1. reaction [La(C<sub>4</sub>H<sub>4</sub>O<sub>6</sub>)(H<sub>2</sub>O)<sub>7</sub>]⁺ ⇌ [La(C<sub>4</sub>H<sub>3</sub>O<sub>6</sub>)(H<sub>2</sub>O)<sub>6</sub>] + H<sub>2</sub>O + H⁺ in aqueous solution, ligand, in any protonation state: L-tartrate: ωB97M-V/C-PCM//B3LYP-D4 with no outer waters and a literature proton hydration energy (remark: the same calculation in ωB97M-V/SMD missed its lab check) acidity constant pK_a at 25 °C 9.5
2. hydroxylated α-cristobalite SiO<sub>2</sub>(101) (single silanols, 4.9 OH/nm²), band of the O-H stretch of OH bonded to Ta (3 modes per cell) at the reacting site before the step Ta-O-H* + HfCl4 → Ta-O-HfCl3* + HCl (earlier: TaCl5 binds at O-H and loses Cl as HCl, then H2O replaces the grafted group's Cl with OH, releasing HCl (four times)), 1.6 nm² surface cell: r2SCAN+rVV10 (remark: such values missed their lab check in r2SCAN+rVV10) intensity-weighted average harmonic wavenumber 3820 1/cm, ν<sub>anh</sub> (Morse estimate) 3636 1/cm, harmonic wavenumber after deuteration (H → D) 2781 1/cm